crystal, symmetry, functional, formation energy from the elements [eV/atom]
NiRhAl2, P4/mmm, GGA-PBEsol, -0.87